First-principles data

orthorhombic GdY₂Mg₃ZnGa₂ [Amm2, no. 38] was studied in r2SCAN, where its electric field gradient Vzz at Zn equals -0.28 ×10²¹ V/m², its Zn-site field-gradient asymmetry parameter equals 0.32, its magnitude of the Zn quadrupole coupling constant equals 0.828 MHz, its highest NQR transition frequency for Zn equals 0.244 MHz, its electric field gradient Vzz at Ga equals -4.39 ×10²¹ V/m² and its Ga-site field-gradient asymmetry parameter equals 0.09.
Within r2SCAN+rVV10, tetragonal Ba₂Au₄BiSb₃ [P-4m2, no. 115] is found to have an electric field gradient Vzz at Ba of 1.44 ×10²¹ V/m², a Ba-site field-gradient asymmetry parameter of 0.33, a magnitude of the Ba quadrupole coupling constant of 8.23 MHz, a highest NQR transition frequency for Ba of 4.19 MHz, an electric field gradient Vzz at Bi of -56.6 ×10²¹ V/m² and a Bi-site field-gradient asymmetry parameter of 0.00.
triclinic C₁₄H₁₂N₂O [P-1, no. 2] was studied in r2SCAN+rVV10, where its electric field gradient Vzz at O equals -12.6 ×10²¹ V/m², its O-site field-gradient asymmetry parameter equals 0.79, its magnitude of the O quadrupole coupling constant equals 7.79 MHz and its highest NQR transition frequency for O equals 2.13 MHz.
hexagonal ZrCo₃B₂ [P6/mmm, no. 191] was studied in r2SCAN, where its electric field gradient Vzz at Zr equals 4.43 ×10²¹ V/m², its Zr-site field-gradient asymmetry parameter equals 0.00, its magnitude of the Zr quadrupole coupling constant equals 18.8 MHz, its highest NQR transition frequency for Zr equals 5.65 MHz, its electric field gradient Vzz at Co equals 2.20 ×10²¹ V/m² and its Co-site field-gradient asymmetry parameter equals 0.34.
Within r2SCAN, orthorhombic Mn₆Co₅Ni [Immm, no. 71] is found to have an electric field gradient Vzz at Ni of 0.45 ×10²¹ V/m², a Ni-site field-gradient asymmetry parameter of 0.47, a magnitude of the Ni quadrupole coupling constant of 1.76 MHz and a highest NQR transition frequency for Ni of 0.912 MHz.
Within r2SCAN, monoclinic Sc₂Fe₃Si₄ [P2₁/c, no. 14] is found to have an electric field gradient Vzz at Sc of -2.25 ×10²¹ V/m², a Sc-site field-gradient asymmetry parameter of 0.82, a magnitude of the Sc quadrupole coupling constant of 12.0 MHz and a highest NQR transition frequency for Sc of 2.38 MHz.
tetragonal La₂MgPd₂ [P4/mbm, no. 127] was studied in r2SCAN, where its electric field gradient Vzz at La equals -3.88 ×10²¹ V/m², its La-site field-gradient asymmetry parameter equals 0.08, its magnitude of the La quadrupole coupling constant equals 19.3 MHz, its highest NQR transition frequency for La equals 4.14 MHz, its electric field gradient Vzz at Mg equals 0.55 ×10²¹ V/m² and its Mg-site field-gradient asymmetry parameter equals 0.00.
monoclinic RuCu₂Zn₈ [C2/m, no. 12] was studied in r2SCAN, where its electric field gradient Vzz at Ru equals 6.13 ×10²¹ V/m², its Ru-site field-gradient asymmetry parameter equals 0.55, its magnitude of the Ru quadrupole coupling constant equals 68.2 MHz, its highest NQR transition frequency for Ru equals 19.4 MHz, its electric field gradient Vzz at Cu equals -1.47 ×10²¹ V/m² and its Cu-site field-gradient asymmetry parameter equals 0.78.
Within r2SCAN, tetragonal Zr₄Rh [I4/m, no. 87] is found to have an electric field gradient Vzz at Zr of 4.07 ×10²¹ V/m², a Zr-site field-gradient asymmetry parameter of 0.20, a magnitude of the Zr quadrupole coupling constant of 17.3 MHz, a highest NQR transition frequency for Zr of 5.16 MHz, an electric field gradient Vzz at Rh of 1.89 ×10²¹ V/m² and a Rh-site field-gradient asymmetry parameter of 0.00.
Within r2SCAN, tetragonal BaNiRhAs₂ [I-4m2, no. 119] is found to have an electric field gradient Vzz at Ba of -6.61 ×10²¹ V/m², a Ba-site field-gradient asymmetry parameter of 0.00, a magnitude of the Ba quadrupole coupling constant of 37.7 MHz, a highest NQR transition frequency for Ba of 18.9 MHz, an electric field gradient Vzz at Ni of 1.64 ×10²¹ V/m² and a Ni-site field-gradient asymmetry parameter of 0.00.
monoclinic KAg₃Po₂ [C2/m, no. 12] was studied in r2SCAN+rVV10, where its electric field gradient Vzz at K equals -0.45 ×10²¹ V/m², its K-site field-gradient asymmetry parameter equals 0.62, its magnitude of the K quadrupole coupling constant equals 0.655 MHz and its highest NQR transition frequency for K equals 0.348 MHz.
rhombohedral LuPt₂Cu₃ [R3m, no. 160] was studied in r2SCAN, where its electric field gradient Vzz at Lu equals 5.01 ×10²¹ V/m², its Lu-site field-gradient asymmetry parameter equals 0.00, its magnitude of the Lu quadrupole coupling constant equals 423 MHz, its highest NQR transition frequency for Lu equals 90.7 MHz, its electric field gradient Vzz at Cu equals -4.38 ×10²¹ V/m² and its Cu-site field-gradient asymmetry parameter equals 0.93.
Within r2SCAN, cubic BaCuGe [P2₁3, no. 198] is found to have an electric field gradient Vzz at Ba of -4.47 ×10²¹ V/m², a Ba-site field-gradient asymmetry parameter of 0.00, a magnitude of the Ba quadrupole coupling constant of 25.5 MHz, a highest NQR transition frequency for Ba of 12.8 MHz, an electric field gradient Vzz at Cu of 5.81 ×10²¹ V/m² and a Cu-site field-gradient asymmetry parameter of 0.00.
monoclinic bismuth disulfide (BiS₂) [C2/m, no. 12] was studied in r2SCAN+rVV10, where its electric field gradient Vzz at Bi equals -20.9 ×10²¹ V/m², its Bi-site field-gradient asymmetry parameter equals 0.29, its magnitude of the Bi quadrupole coupling constant equals 214 MHz and its highest NQR transition frequency for Bi equals 35.4 MHz.
Within r2SCAN, Pb5Zr3Ti2O15 [Cmm2] is found to have an electric field gradient Vzz at Ti of 1.96 ×10²¹ V/m², a Ti-site field-gradient asymmetry parameter of 0.26, a magnitude of the Ti quadrupole coupling constant of 11.7 MHz and a highest NQR transition frequency for Ti of 2.49 MHz.
Within r2SCAN, Ag3SnF8 [C222] is found to have an electric field gradient Vzz at Sn of 4.67 ×10²¹ V/m² and a Sn-site field-gradient asymmetry parameter of 0.92.